First-principles data

InGaS₂ (P6₃mc) | PET-MAD-S 1.6+D3(BJ) (machine-learned potential) | formation energy -0.77 eV/atom
Ag₂MnSn₂F₁₄ (C2/m) | PBE+U | largest spin moment on one atom 4.530 μB